First-principles data

(11-22)[1-100] symmetric tilt grain boundary of hcp Os / r²SCAN / shortest Os-Os distance 2.55 Å